formula  system  method  Si-Si separation at the saddle point (bond formed in the reaction) [angstrom]  H–Si separation at the saddle point for the bond that forms [angstrom]  d_TS(Si–H) of the bond cleaved in the reaction [angstrom]  interatomic Si–Si distance at the TS for a bond that breaks [angstrom]  lower bound on the magnitude of the imaginary vibrational frequency at the transition state [cm⁻¹]
Si(110):H with one Si–H bond per top-layer atom  reaction SiH3Me → SiH2Me* + H* (opening one of the surface's Si-Si bonds; SiH3Me = methylsilane), 1.25 nm² periodic slab model  r2SCAN+rVV10  2.45  1.80  1.96  2.50  624